First-principles data

AM05 run on FeB (Pnma) finished: calculated band gap = 0.00 eV [expt.: band gap = 0 eV (a metal, no gap)]
DFT-PBE run on MoB4 (Immm) finished: calculated band gap = 0.00 eV